Calculated properties

Formula & Space group & Case & Theory & Remark & Result & lab value \\
\hline
wurtzite indium monoarsenide & P6$_3$mc, #186 & (10-10) surface plane, 11.1 Å thick film & DFT (PBEsol) & - & surface energy per unit area 0.48 J m⁻² & InAs (F-43m): surface energy = 0.43 J/m² (single crystal, (110) face, indentation) \\
LiF & Fm-3m & neutral Li interstitial, 54-atom cell, Li-rich & DFT (PBE) & - & ΔE$_f$ 4.84 eV & - \\
wurtzite GaN & P63mc & Fe substituting for Ga, 1 in 24 & DFT (r2SCAN) & - & energy of substitution 1.61 eV & - \\
orthorhombic ordered Ba$_{0.5}$Sr$_{0.5}$ZrO$_3$ & Cmmm, #65 & - & DFT (PBE) & - & cell length a 8.322 Å; lattice parameter b 8.376 Å; c-axis lattice parameter 4.219 Å; volumetric mass density 5.685 g/cm3; nearest-neighbor distance averaged over all atoms 2.238 Å; avg. distance from Zr to its 6 NNs 2.110 Å & - \\
trigonal lanthanum yttriate (LaYO$_3$) & P3m1, #156 & (11-20) surface plane, 3.8 Å thick film & HSE06@PBE & - & calculated band gap 4.30 eV & - \\
rhombohedral ordered In$_{0.5}$Al$_{0.5}$P$_{0.5}$As$_{0.5}$ & R3m, #160 & (11-20) surface plane, 6.1 Å thick film & DFT-LDA & - & nearest-neighbor distance averaged over all atoms 2.412 Å; vertical distance between the film's topmost and bottommost nuclei 4.774 Å; shortest interatomic contact 2.330 Å & - \\
Sb$_2$SeTe$_2$ & - & two-dimensional (2D) nanosheet & PBE+D3(BJ) & - & electron affinity (EA) 4.13 eV & - \\
orthorhombic ordered WGe$_{0.5}$Si$_{1.5}$ & Amm2, #38 & neutral antisite germanium on the silicon sublattice (next to 3 Ge, 2 Si and 5 W), cell size N$_{atoms}$ = 36 & DFT (PBE) & - & average outward movement of the atoms coordinating the defect site 0.024 Å; maximum displacement of a host atom from its unrelaxed position 0.030 Å & - \\
orthorhombic ordered In$_{0.5}$Al$_{0.5}$N & Pna2$_1$, #33 & - & DFT (r2SCAN) & - & E$_{form}$ -0.90 eV atom⁻¹ & - \\
trigonal TiCrSe$_2$ (titanium chromium selenide) & P-3m1, #164 & (11-20) surface plane, 5.4 Å thick film & DFT (PBEsol) & - & net magnetization 1.05 μ_B/atom & - \\
InBi & P4/nmm & (100) surface, 12.2 Å film & DFT (PBEsol) & - & nearest-neighbor distance averaged over all atoms 3.127 Å; vertical distance between the film's topmost and bottommost nuclei 9.627 Å; shortest interatomic contact 3.103 Å & - \\
W3MoSi8 & Cmmm & (010) surface, 11.8 Å film & DFT (PBE) & - & density of electronic states g(E) within roughly 0.2 eV on either side of the Fermi level 0.490 states/eV per atom & - \\
rutile tin(IV) oxide & - & (100) surface plane, 9.5 Å thick film & HSEsol & - & calculated direct gap E$_g$,dir 3.172 eV & bulk SnO2 (rutile, P42/mnm): band gap = 3.5 eV \\
NaCl-type stannous selenide & - & (001) surface plane, 8.9 Å thick film & hybrid DFT (HSE06) & doubtful: the step to a band edge, which was taken from another method's bands, may not hold here & calculated band gap 0.62 eV & bulk SnSe (phase not stated): band gap = 0.9 eV (indirect, bulk) \\
rhombohedral diarsenic triselenide (As$_2$Se$_3$) & R-3m, #166 & two-dimensional (2D) nanosheet, layer number N = 1 & PBE+D3(BJ) & - & E$_{form}$ -0.06 eV atom⁻¹ & - \\
rhombohedral cadmium tin diarsenide (CdSnAs$_2$) & R-3m, #166 & (11-20) surface plane, 4.0 Å thick film & RPBE & - & IP 4.95 eV & - \\